Calculated properties

compound	case	theory	remark	reaction barrier [eV]
clean TiN(100) surface	reaction PC4H10O3* → C4H8 + PH2O3* at a full inhibitor layer of butylphosphonic acid (bound by BuPO3H2 → PC4H10O3* + ½ H2; 5.6 per nm²), 1.78 nm² cell	optB88-vdW//r2SCAN+rVV10	r2SCAN+rVV10 missed its lab check on layers' densities and losses; other bonds change too; the saddle may be that of another motion	4.25